DFT (PBEsol) run on zeta-Fe2N-type CW2 (001), thickness t = 5.2 Å (remark: doubtful) finished: density of states within about 0.2 eV of the Fermi level = 0.361 states/eV per atom